compound	symmetry	case	theory	remark	energy of the highest saddle above the substitutional guest [eV]
hafnium (Hf)	P6_3/mmc	Ag_i diffusion	optB86b-vdW on r²SCAN geometries	the same calculation in r2SCAN missed its lab check	3.34